Calculated properties

- Cr2OSBr2 (Pmmn), at 0.5 GPa: PBE0 net magnetic moment 1.0 μB/atom